[r2SCAN] tetragonal Y₃Ru₂Sn (P4/mmm), recoil-free γ-ray resonance absorption by tin-119: isomer shift (IS) at the Sn site relative to CaSnO₃ or SnO₂ = 2.04 mm/s, Mössbauer quadrupole splitting of tin = 0.57 mm/s, main component Vzz of the EFG tensor at Sn = -6.88 ×10²¹ V/m², EFG asymmetry parameter η at the Sn site = 0.00
[r2SCAN] cubic Pd₇Sn (Fm3̄m), recoil-free γ-ray resonance absorption by tin-119: isomer shift (IS) at the Sn site relative to CaSnO₃ or SnO₂ = 1.57 mm/s, Mössbauer quadrupole splitting of tin = 0.00 mm/s